Calculated properties

formula	symmetry	method	E_f [eV atom⁻¹]
Cs2(OH)Cl	P21/m	r²SCAN+rVV10	-1.8
Pt₃Zn₂S₂	R-3m	DFT (r2SCAN)	-0.4
MgNiO₂	Fd-3m	DFT (r2SCAN)	-2.1
2H-YCuO₂	P6₃/mmc	DFT-PBE	-2.4